ordered InGa0.5Al0.5O3 (Cm), +2.25% axial strain in the [010] direction / DFT (LDA) / me* 0.23 m0
YSc2InN4 (I-4m2), -1% axial strain in the [110] direction / DFT-PBEsol / minimum optical phonon frequency ω_min at the Γ point (imaginary modes negative) 141.5 cm-1
Ga3Al3P5As (Pmm2), +1% axial strain in the [100] direction / LAK (remark: doubtful) / me* 0.31 m0
ordered Ge0.25Sn0.75O2 (Pmmm) / MACE-MPA-0 (machine-learned potential) / mean atomic volume 11.9 Å3/atom